First-principles data

r2SCAN+rVV10 predicts that a neutral Al atom on Ga's site in pristine GaAs(110) surface with −3.0% strain applied in the surface plane (slab model with a 1.27 nm² lateral cell) has a mean Al–host bond length with Al in the top atomic layer of 2.40 Å, a bond length averaged over all bonds from a second-atomic-layer Al atom to the host lattice of 2.44 Å, a mean Al–host bond distance with Al in the 3rd atomic layer of 2.42 Å, a mean Al-host bond length, fourth atomic layer of 2.42 Å and an average bond length between an Al atom in the sixth atomic layer and its host neighbors of 2.42 Å. r2SCAN+rVV10 gives a neutral Al atom on Ge's site in Ge(001)-2x1:H (slab model with a 1.28 nm² lateral cell) an average bond length between an Al atom in the sixth atomic layer and its host neighbors of 2.45 Å, a d̄(Al–host), ninth layer of 2.45 Å and a mean Al–host bond length in the top atomic layer, without that site's H of 2.44 Å.